DFT results

Task: estimate the harmonic transition-state theory on optB88-vdW//rev-vdW-DF2 result for the reaction CH2CCHC* + O* → CHCCHC* + OH* on Ir(111) (remark: the same calculation in rev-vdW-DF2 missed its lab check on barriers; a much lower path may exist).
Answer: log10 of the forward rate constant in s⁻¹ at 200 °C, per site at unit coverages -2.1, log10 of the forward rate constant in s⁻¹ at 300 °C, per site at unit coverages 0.6, log10 of the forward rate constant in s⁻¹ at 400 °C, per site at unit coverages 2.5 and log₁₀(k_−1/s⁻¹), reverse step, per site with θ = 1 for each reacting adsorbate, T = 300 °C 4.6

Q: What does DFT (r2SCAN) give for a Ga atom (bonded to 4 O; 3.54 Å from the defect) at an O vacancy (charge +2; the missing O was bonded to 3 In and 1 Ga; nearest metals Ga at 2.1 Å, In at 2.4 Å, In at 2.6 Å, Ga at 3.2 Å and In at 3.3 Å) in amorphous InGaO_x (In/Ga = 2/1) (remark: such values missed their lab check; a learned potential made the glass)?
A: The ⁷¹Ga quadrupolar coupling constant C_Q is 22.1 MHz and the asymmetry ηQ of the quadrupole coupling tensor is 0.48.